{"formula": "Al4GaGeTi2(001)", "sg": "C2/m", "xc": "r2SCAN meta-GGA", "surface energy per unit area [J m-2]": 1.64}
{"formula": "Ac3GeN", "sg": "Pm-3m", "xc": "r2SCAN meta-GGA", "magnetization M [Bohr magnetons per atom]": 0.00}
{"formula": "YSc3S6", "sg": "Ia-3", "xc": "r2SCAN meta-GGA", "ΔHf [eV/atom]": -2.20}
{"formula": "Be2Ni5Ta", "sg": "P4/mmm", "xc": "r2SCAN meta-GGA", "cell volume per atom [Å³/atom]": 10.4}
{"formula": "AgCl6CuRe", "sg": "P21", "xc": "optB86b-vdW", "magnetization M [Bohr magnetons per atom]": 0.00}
{"formula": "Cs12F16HfSiTe2", "sg": "P-3m1", "xc": "HSE06 hybrid DFT", "calculated minimum vertical gap between the valence and conduction bands [eV]": 3.13}
{"formula": "CoHfPt6", "sg": "Fm-3m", "xc": "r2SCAN meta-GGA", "theoretical density [g/cc]": 19.01, "energy relative to competing phases [meV/atom]": 41, "atomization energy per atom [eV/atom]": 6.25, "total DOS at the Fermi energy [per eV per atom]": 0.74}
{"formula": "TiSn6O8", "sg": "F-43m", "xc": "r2SCAN+rVV10", "ΔHf [eV/atom]": -1.75}
{"formula": "AsF4GaHg3Te", "sg": "P3m1", "xc": "r2SCAN+rVV10", "ΔHf [eV/atom]": -1.47}
{"formula": "BaN2Ti", "sg": "P3121", "xc": "HSE06 hybrid DFT", "calculated bandgap [eV]": 2.48}
{"formula": "wurtz-stannite CdLi2S4Sn", "xc": "HSE06+D3", "magnetization M [Bohr magnetons per atom]": 0.00}
{"formula": "Ag5La", "sg": "P6/mmm", "xc": "DFT-LDA", "ΔHf [eV/atom]": -0.16}
{"formula": "TiPtGa", "sg": "P63/mmc", "case": "(0001) surface", "xc": "r2SCAN meta-GGA", "remark": "on (0001), C next to Ti, H to Pt", "CH4 dissociated-state energy with the fragments next to each other (r2SCAN meta-GGA) [eV]": 0.18}
{"formula": "AlB2-type MgB2", "sg": "P6/mmm", "case": "(10-13) surface", "xc": "r2SCAN meta-GGA", "E_vac − EF [eV]": 4.42}
{"formula": "SbSi3N3", "sg": "P63mc", "case": "(10-10) surface", "xc": "r2SCAN meta-GGA", "semilocal IP [eV]": 5.40}
{"formula": "Cs3N5W2", "sg": "P-3m1", "xc": "r2SCAN meta-GGA", "magnetization M [Bohr magnetons per atom]": 0.00}
{"formula": "BiCaF4LaO2(103)", "sg": "I4mm", "xc": "r2SCAN meta-GGA", "surface energy per unit area [J m-2]": 0.59}
{"formula": "IrPd20AgGe8Te6", "sg": "Cm", "xc": "r2SCAN meta-GGA", "ΔHf [eV/atom]": -0.40}
{"formula": "BiO4P(101)", "sg": "I41/amd", "xc": "r2SCAN meta-GGA", "surface energy per unit area [J m-2]": 0.56}
{"formula": "Al6Cu7Mg16Se32Tl3", "sg": "P-42m", "xc": "r2SCANh", "calculated bandgap [eV]": 1.59}
{"formula": "Hf2LaNaO6", "sg": "Pmn21", "xc": "a fit to the RPA's screening (on r2SCAN's bands)", "inverse screening length [Å⁻¹]": 1.41}
{"formula": "Co4Ge3Sb6Se3(02-21)", "sg": "R-3", "xc": "PET-MAD, on structures that it relaxed and DFT didn't", "remark": "on (02−21), with the saddle 0.31 eV below the gas", "H2 dissociation barrier starting from the gas-phase molecule, with energies and relaxed structures from a machine-learned interatomic potential [eV]": 0.00}
{"formula": "Ta2Te3", "sg": "C2/m", "xc": "r2SCAN+D4", "ΔHf [eV/atom]": -0.42}
{"formula": "IrNi3Y3", "sg": "R-3", "xc": "r2SCAN meta-GGA", "magnetization M [Bohr magnetons per atom]": 0.00}
{"formula": "F3PbTl", "sg": "Pnma", "xc": "HSE06 hybrid DFT", "magnetization M [Bohr magnetons per atom]": 0.00}
{"formula": "CuP2O6", "sg": "C2/c", "xc": "r2SCAN meta-GGA", "magnetization M [Bohr magnetons per atom]": 0.00}
{"formula": "ScPtAl", "sg": "Pnma", "xc": "HSEsol", "ΔHf [eV/atom]": -1.28}
{"formula": "Ga2GeNi3Si3(021)", "sg": "Pmmn", "case": "spin polarisation off", "xc": "r2SCAN meta-GGA", "E_vac − EF [eV]": 4.80}
{"formula": "Hf7TeO16", "sg": "P1", "xc": "r2SCAN meta-GGA", "bulk elastic modulus [GPa]": 196}
{"formula": "Ba2O6SbTl", "sg": "C2/m", "xc": "HSE06 hybrid DFT", "calculated minimum vertical gap between the valence and conduction bands [eV]": 1.49}
{"formula": "ordered InAs0.25P0.75", "sg": "I-42m", "xc": "r2SCAN+rVV10", "bulk elastic modulus [GPa]": 68}
{"formula": "AsI2LiMg2", "sg": "P-3m1", "xc": "HSE06 hybrid DFT", "calculated bandgap [eV]": 2.88}